First-principles data

Q: What does DFT (r2SCAN) give for P_Ge substitutional defect at the interface between Al(001) and Ge(001) (2D concentration of 1.55×10¹⁴ atoms per cm²) (remark: the reference site may not be converged; an idealized interface; this method failed its lab check)?
A: The solute segregation energy ΔE<sub>seg</sub> referenced to a bulk-like site in Ge is -0.89 eV.